DFT results

Q: What does DFT (PBE) give for the Co-Pd-In-Bi compound Co$_3$Pd$_3$In$_2$Bi$_2$ (Pmm2)?
A: The electronic density of states near the Fermi level (within about 0.2 eV) is 0.728 states/eV per atom, the spin polarization near the Fermi level is -24.10 % and the maximum local spin moment is 1.317 Bohr magnetons.

Q: What does DFT-LDA give for PtGe (platinum germanide) (P2$_1$3)?
A: The electronic density of states near the Fermi level (within about 0.2 eV) is 0.300 states/eV per atom.

Q: What does DFT (r2SCAN) give for LiCr$_3$O$_8$ (lithium chromium oxide) (Pnnm) (FM)?
A: The a-axis lattice constant is 6.223 angstrom, the length of lattice vector b is 8.204 angstrom, the lattice parameter c is 5.447 angstrom, the mass density is 3.474 g cm⁻³ and the mean nearest-neighbour distance is 1.690 angstrom.

Task: estimate the DFT (r2SCAN) result for Pt4Pd2Si3 (Amm2).
Answer: electronic density of states near the Fermi level (within about 0.2 eV) 0.219 states/eV per atom

Task: estimate the DFT (PBEsol) result for GeSi2O6 (C222) (+1.6% biaxial strain in the (001) plane).
Answer: a-axis lattice constant 5.214 angstrom, length of lattice vector b 9.175 angstrom, lattice parameter c 5.543 angstrom, mass density 2.816 g cm⁻³, mean nearest-neighbour distance 1.631 angstrom and shortest Ge–neighbor distance in the first coordination shell 1.734 angstrom

Q: What does DFT (PBEsol) give for Hf3TaTi4Si8 (Pm)?
A: The ⟨d⟩ from the Ta site to its 7 NNs is 2.668 angstrom.

Q: What does DFT (PBEsol) give for LiScHf$_2$O$_6$ (lithium scandium hafnium oxide) (Pmm2)?
A: The volume is 13.5 Å^3/atom.

Task: estimate the hybrid DFT (HSE06) result for a 2D sheet of RbF (rubidium fluoride).
Answer: ionization energy 7.04 eV

Task: estimate the SevenNet-l3i5 (machine-learned potential) result for YScGaN$_3$ (yttrium scandium gallium nitride) (P3m1).
Answer: Voigt–Reuss–Hill shear modulus 74.59 GPa, isotropic Young's modulus in the Voigt–Reuss–Hill (VRH) scheme 197.5 GPa, elastic constant C$_{11}$ 305.5 GPa, elastic constant C$_{12}$ 145.4 GPa, elastic constant C$_{13}$ 108.9 GPa and elastic constant C$_{33}$ 342.1 GPa

Q: What does PET-OMat-S (machine-learned potential) give for InGaAsSb (R3m) (uniaxial strain ∥ [0001]: +1%)?
A: The strain energy is 0.746 meV atom⁻¹ and the tension-positive uniaxial stress is 0.780 GPa.

Task: estimate the DFT (PBE) result for BaSrHfTiO$_6$ (P4$_2$/mmc) (remark: doubtful).
Answer: harmonic average of the effective mass of holes over crystal directions 1.272 m_e

Task: estimate the DFT (r2SCAN) result for Ga3Ge2 (P4/mbm) (on the lattice of Hf3Ge2).
Answer: mean nearest-neighbour distance 2.722 angstrom and mean distance between the Ga site and its first-shell neighbors 2.791 angstrom

Q: What does PET-MAD-S 1.6 (machine-learned potential) give for VTaC2 (P-6) (remark: without LO-TO splitting)?
A: The highest optical phonon frequency at Γ is 801 cm⁻¹.

Q: What does DFT (r2SCAN) give for PdPt$_3$Ge$_2$Si$_2$ (Pm) (+2.4% biaxial strain parallel to (001))?
A: The electronic density of states near the Fermi level (within about 0.2 eV) is 0.241 states/eV per atom.

Q: What does DFT (r2SCAN) give for Na$_2$GeO$_3$ (Cmc2$_1$) (at 20 GPa)?
A: The mass density is 4.693 g cm⁻³, the mean nearest-neighbour distance is 1.878 angstrom, the shortest Ge–neighbor distance in the first coordination shell is 1.719 angstrom, the distance from germanium to the furthest atom in its first coordination sphere is 1.847 angstrom and the relative change in volume ΔV/V$_0$ is -28.29 %.
As measured, Na2GeO3 (orthorhombic, Cmc21) at ambient pressure has a density of 3.31 g/cm³.

Q: What does SevenNet-l3i5 (machine-learned potential) give for HfRu2NbO8 (P2/m)?
A: The Voigt–Reuss–Hill shear modulus is 75.30 GPa and the isotropic Young's modulus in the Voigt–Reuss–Hill (VRH) scheme is 204.0 GPa.